| crystal | case | method | shortest nonbonded distance from adsorbate H to surface C [Å] | largest change in Br-H bond length on adsorption [Å] |
|---|---|---|---|---|
| HBr adsorbed on a free sheet of graphene | coverage 0.77 per nm², intact | r²SCAN+rVV10 | 2.46 | 0.006 |